SnCdO₂ (Cmc2₁)
functional: rVV10
remark: doubtful: the gap is so narrow that the bands may be inverted
m_e*: 0.25 mₑ

HfTiZr2O8 (P-42m), +1.5% uniaxial strain along [001]
functional: PBE
remark: doubtful
m_e*: 2.34 mₑ

YScIn2N4 (Pm)
functional: r2SCAN
m_e*: 0.26 mₑ

ZrHf₃O₈ (Amm2)
functional: PBE
m_e*: 0.89 mₑ

Ba2SrTi3O9 (Cmmm)
functional: r2SCAN
m_e*: 0.63 mₑ

TiO₂ (P4₂/mnm), cell parameters taken from SnO₂
functional: PBEsol
remark: doubtful
m_e*: 1.04 mₑ
experimental value: unstrained TiO2 (anatase, I41/amd): electron mass = 1 m_e (approximate)

Ga₆P₅As (P-4m2), uniaxial [100] strain of -1%
functional: revPBE
remark: doubtful
m_e*: 0.39 mₑ

AlSc₃N₄ (P-43m), uniaxial [110] strain of +0.75%
functional: r2SCAN
m_e*: 0.48 mₑ